| formula | symmetry | theory | result |
|---|---|---|---|
| zinc silicon diarsenide (ZnSiAs<sub>2</sub>) | P-42c | G₀W₀@r2SCAN (with r2SCAN's spin-orbit coupling added) | calculated direct bandgap E<sub>g</sub>,dir (G0W0 with SOC) 1.42 eV; calculated G₀W₀+SOC gap difference E<sub>g</sub>(direct) − E<sub>g</sub>(fundamental) 0.38 eV |
| Cs2CdGeTe4 | C2 | r2SCAN+rVV10 | formation energy per atom -0.7 eV atom⁻¹ |